Simulation summary

Pd5PtB4 (palladium platinum boride) [C2, No. 5] was studied in MS-B86bl, where its mean density of states in a window of roughly ±0.4 eV centred on EF equals 0.152 states/eV per atom and its energy relative to the composition-weighted average of Pt3B2 and Pd3B2 in their R-3c forms equals -9.349 meV atom⁻¹.
Within hybrid DFT (HSE06), a neutral O interstitial in VNbMo2O10 (vanadium niobium molybdenum oxide) [P4mm, No. 99] (28-atom supercell) is found to have a mean density of states in a window of roughly ±0.4 eV centred on EF of 0.000 states/eV per atom, a net spin magnetization integrated over the cell of 2 μB and a maximum site-projected spin moment of 0.767 μB.
Within TM, a Pt dopant on a Pd site in PdAl intermetallic [P213, No. 198] (substitution level 1/16) (remark: doubtful: it includes the strain energy of another functional's geometry) is found to have an energy of substitution of -0.34 eV.
Within hybrid DFT (HSE06), a (100) slab of Ca2MoO5 (calcium molybdenum oxide) [C2, No. 5] (8.6 Å thick film) is found to have a computed band gap of 4.30 eV.
Within hybrid DFT (HSE06), Cd3ZnS2Se2(010) [Amm2, No. 38] (5.3 Å thick film) is found to have an E_vac − E_CBM of 3.45 eV.
A neutral Cu-on-Ag antisite defect in Sc4Pt2AgCu intermetallic [R-3m, No. 166] (supercell size: 32 atoms, reference: pure elements) was studied in DFT (PBEsol), where its formation energy equals 0.01 eV.
Ga substituting for Si (site 2 of 5) in Si4C [Imm2] (1 in 40) was studied in GFN1-xTB (tight binding), where its mean density of states in a window of roughly ±0.4 eV centred on EF equals 0.110 states/eV per atom.
A neutral O interstitial in Sc2HfIr9 [P4/mmm] (24-atom cell, from the pure elements) was studied in MACE-MPA-0 (machine-learned potential), where its formation energy equals 0.35 eV.
A Hg dopant on an Al site in Pt7Al intermetallic [Fm-3m, No. 225] (substitution level 1/4) was studied in r2SCAN+SOC, where its energy of substitution equals 2.32 eV.
C substituting for N in In4NAs3 [P-4m2] (1 in 4) was studied in DFT (PBEsol), where its energy of substitution equals 2.12 eV.
A neutral Se vacancy (next to 1 Cd and 3 Mg) in Mg2Cd5Se2Te5 [Cm, No. 8] (supercell size: 42 atoms, reference: pure elements) was studied in AM05 (remark: doubtful: it includes the strain energy of another functional's geometry), where its formation energy equals 3.82 eV.
Within DFT (PBEsol), a neutral Mn-on-Mg antisite defect (next to 12 Mg) in Mg14YMn intermetallic [P-6m2, No. 187] (32-atom supercell) is found to have a mean density of states in a window of roughly ±0.4 eV centred on EF of 0.609 states/eV per atom, a spin polarization near EF of -20.01 %, a net spin magnetization integrated over the cell of 12.06 μB and a maximum site-projected spin moment of 4.035 μB.
A Bi dopant on a Si site in thortveitite (scandium pyrosilicate) [C2/m, No. 12] (substitution level 1/8) was studied in hybrid DFT (HSE06), where its computed largest gap near EF equals 2.782 eV, its computed E_LUMO − E_HOMO equals 1.815 eV, its net spin magnetization integrated over the cell equals 1 μB and its maximum site-projected spin moment equals 0.379 μB.
Within hybrid DFT (HSE06), a S dopant on a N site in CsCdN3O6 [R3, No. 146] (16.7% S doping) is found to have a computed largest gap near EF of 2.217 eV, a computed E_LUMO − E_HOMO of 2.217 eV, a net spin magnetization integrated over the cell of 1 μB and a maximum site-projected spin moment of 0.176 μB.
A neutral Al-on-Cu antisite defect in Ag2CuAl2 intermetallic [Imm2, No. 44] (35-atom supercell) was studied in DFT (r2SCAN), where its average outward breathing displacement of the defect's nearest neighbours equals 0.029 angstrom and its displacement d_max of the most displaced host atom equals 0.074 angstrom.
A neutral N vacancy in Sc4Ga2CN [P-3m1] (32-atom cell, from the pure elements) was studied in vdW-DF2 (remark: doubtful: it includes the strain energy of another functional's geometry), where its formation energy equals 4.66 eV.
Within DFT (r2SCAN), Ca6PdAu5 intermetallic [Cmmm, No. 65] is found to have a cell volume per atom of 23.1 Å3/atom.
SrGe2I5Br [Cm, No. 8] was studied in r2SCAN+rVV10, where its computed band gap equals 2.45 eV.
Within hybrid DFT (HSE06), InAl3P2Sb2(11-20) [R3m, No. 160] (4.2 Å thick film) is found to have an E_vac − E_CBM of 3.49 eV.
Within optB88-vdW, a neutral Al-on-As antisite defect (next to 6 In) in In3AlAs4 (indium aluminum arsenide) [R-3m, No. 166] (32-atom supercell) is found to have a mean density of states in a window of roughly ±0.4 eV centred on EF of 0.436 states/eV per atom.
Within PET-OMat-S (machine-learned potential), the (10-10) surface of SnGe3 [R-3] (9.0 Å film) is found to have a surface energy of 0.46 J m⁻².
Mn3Se4Te2 [P3m1, No. 156] was studied in rVV10, where its mean density of states in a window of roughly ±0.4 eV centred on EF equals 0.622 states/eV per atom, its spin polarization near EF equals -6.43 % and its maximum site-projected spin moment equals 3.143 μB.
Within DFT (LDA), a neutral Sn-on-Te antisite (site 1 of 3) in ZrSnS2Te2 [Cm] (24-atom cell) is found to have a computed largest gap near EF of 0.332 eV and a computed E_LUMO − E_HOMO of 0.332 eV.
A neutral P-on-In antisite (next to 4 P) in In2Al4P5Sb [P3m1] (36-atom cell) was studied in hybrid DFT (HSE06), where its computed largest gap near EF equals 0.465 eV and its computed E_LUMO − E_HOMO equals 0.465 eV.